We ran MGGAC on a Hf dopant on a Ti site in TiRhCu2 [I4/mmm, tetragonal] (sublattice concentration 1/9) and found that its density of states within about 0.4 eV of the Fermi energy is 0.386 states/eV per atom.